According to r2SCAN, trigonal Ti<sub>4</sub>FeAl<sub>2</sub>O (P-3m1, #164) has a magnetic moment of 0.14 μB per atom. According to r2SCAN, monoclinic U<sub>3</sub>Pt<sub>4</sub>Ga<sub>2</sub> (C2/m, #12) has a magnetic moment of 0.00 μB per atom. According to r²SCAN+U, monoclinic BaLaCoTaO<sub>6</sub> (Cm, #8) has a magnetic moment of 0.00 μB per atom. At the r2SCAN level, tetragonal NiAlIO<sub>6</sub> (P4<sub>2</sub>nm, #102) shows a magnetic moment of 0.00 μB per atom. According to r²SCAN+rVV10, orthorhombic CsUIrS<sub>3</sub> (Cmcm, #63) has a magnetic moment of 0.00 μB per atom. According to r2SCAN, monoclinic NaMgZn<sub>2</sub>F<sub>8</sub> (C2/m, #12) has a magnetic moment of 0.08 μB per atom. At the r2SCAN level, monoclinic TiV<sub>4</sub>Fe (C2/m, #12) shows a magnetic moment of 0.00 μB per atom. According to r2SCAN, V3Mn2Rh (P4/mmm) has a magnetic moment of 0.12 μB per atom. According to r2SCAN, NbPd5P (P4/mmm) has a magnetic moment of 0.04 μB per atom. At the r2SCAN level, TaVRhIr (I-4m2) shows a magnetic moment of 0.00 μB per atom. According to r2SCAN, ZrTiAuIn (P4mm) has a magnetic moment of 0.20 μB per atom. According to r²SCAN+U, SrMoAsO6 (P312) has a magnetic moment of 0.00 μB per atom. At the r2SCAN level, monoclinic Li<sub>4</sub>RhZrO<sub>6</sub> (C2, #5) shows a magnetic moment of 0.08 μB per atom. At the r2SCAN level, Y2Co3 (Cmce) shows a magnetic moment of 0.00 μB per atom. At the r2SCAN level, monoclinic Sr<sub>2</sub>Fe<sub>2</sub>As<sub>2</sub>N (C2/m, #12) shows a magnetic moment of 0.00 μB per atom. According to r2SCAN, Ca6InGa2 (Immm) has a magnetic moment of 0.04 μB per atom. According to r2SCAN, orthorhombic ScCo<sub>5</sub>Zn<sub>7</sub> (Imm2, #44) has a magnetic moment of 0.57 μB per atom. At the r2SCAN level, tetragonal Mn<sub>3</sub>Pd<sub>4</sub>Sn (I4/mmm, #139) shows a magnetic moment of 0.57 μB per atom. According to r²SCAN+rVV10, triclinic CsLi<sub>2</sub>OsCl<sub>8</sub> (P-1, #2) has a magnetic moment of 0.00 μB per atom. According to r2SCAN, tetragonal WFeRhIr (I-4m2, #119) has a magnetic moment of 0.70 μB per atom. At the r²SCAN+U level, rhombohedral Pu<sub>7</sub>SiCl<sub>12</sub> (R-3, #148) shows a magnetic moment of 2.00 μB per atom. At the r2SCAN level, tetragonal Ti<sub>4</sub>TaFe<sub>5</sub> (P4/mmm, #123) shows a magnetic moment of 0.00 μB per atom. According to r2SCAN, monoclinic Cu<sub>2</sub>ZnF<sub>8</sub> (P2<sub>1</sub>/c, #14) has a magnetic moment of 0.00 μB per atom. According to r²SCAN+U, cubic Ca<sub>3</sub>FeScSi<sub>3</sub>O<sub>12</sub> (Ia-3, #206) has a magnetic moment of 0.00 μB per atom.